Calculated properties

Compound & Functional & Remark & Activation barrier from the adsorbed reactant [eV] \\
\hline
the reaction cyclo[C(CHCH)CHCHCHCH]* → cyclo[C(CHC)CHCHCHCH]* + H* on Ir(111) & optB88-vdW//rev-vdW-DF2 & the same calculation in rev-vdW-DF2 missed its lab check & 0.62 \\
the reaction C2H5* → C2H4* + H* on Ru(0001) & rev-vdW-DF2 & this method missed its lab check & 0.22 \\